{"formula": "Ti3WRu2", "sg": "P4/mmm", "xc": "BLYP", "formation energy [eV/atom]": -0.51}
{"formula": "Zr2ZnIn", "sg": "I4/mmm", "xc": "HSE06 hybrid DFT", "calculated band gap [eV]": 0.00}
{"formula": "La4SiGeS2", "sg": "I-4m2", "xc": "HSEsol", "remark": "doubtful: the average over energy may be far from the value at the Fermi level itself, and can even change the other way", "density of states within about 0.2 eV of the Fermi level [states/eV per atom]": 0.198}
{"formula": "CaZn4Se5", "sg": "I-4m2", "xc": "SCAN", "remark": "doubtful: it includes the strain energy of another functional's geometry", "formation energy [eV/atom]": -0.97}
{"formula": "Ga3AlN4", "sg": "I-42m", "case": "+1.2% biaxial strain in the (001) plane", "xc": "r2SCAN meta-GGA", "volume [Å³/atom]": 11.3}
{"formula": "Co4Cu5", "sg": "I4/mmm", "xc": "HSE06 hybrid DFT", "formation energy [eV/atom]": 0.02}
{"formula": "WCoCu", "sg": "Imm2", "xc": "r2SCAN meta-GGA", "lowest optical phonon at the zone centre (negative if imaginary) [cm⁻¹]": 133.7}
{"formula": "Ta2Fe3Ni", "sg": "R-3m", "xc": "r2SCAN meta-GGA", "magnetic moment [μB/atom]": 0.62}